Computed values

## Ti8Ga4C3N (space group P-3m1)
r2SCAN results
colour CIELAB (L*): 77
colour CIELAB (a*): -2
colour CIELAB (b*): 5
colour CIELAB (C*): 6

## FrAuCl4 (space group C2/c)
r²SCAN+rVV10 results
nearest neighbours (Au–Cl): 2.29 Å
nearest neighbours (Fr–Cl): 3.56 Å

## ivsite (Na3(HSO4)(SO4))
r²SCAN+SOC results
valence spin splitting: 0.00 meV
valence spin splitting coefficient α: 0.00 eV Å
conduction spin splitting: 0.00 meV
conduction spin splitting coefficient α: 0.00 eV Å

## Ti2NbAu (space group P4/mmm)
r2SCAN results
plasma frequency: 4.54 eV
rms Fermi velocity: 3.45 ×10⁵ m/s
resistivity times mean free path: 9.32 ×10⁻¹⁶ Ω m²
lowest plasma frequency: 3.90 eV
highest plasma frequency: 5.59 eV
resistivity times mean free path along best axis: 6.81 ×10⁻¹⁶ Ω m²